Computed values

FeAt$_2$ (space group No. 72) by r²SCAN+rVV10 → mean spins with what they induce (Fe) 4 μB
YbPdH$_3$ (space group No. 221) by r2SCAN meta-GGA → colour CIELAB (L*) 62, colour CIELAB (a*) -5, colour CIELAB (b*) -1, colour CIELAB (C*) 5
LiCo$_5$F$_{12}$ (space group No. 65) by r²SCAN+U → nearest neighbours (Co–F) 1.93 Å, nearest neighbours (Li–F) 2.04 Å
ScCu4Al (space group F-43m) by r2SCAN meta-GGA → mean Bader basin volume (Sc) 10.7 Å³, mean Bader basin volume (Cu) 14.2 Å³, mean Bader basin volume (Al) 14.2 Å³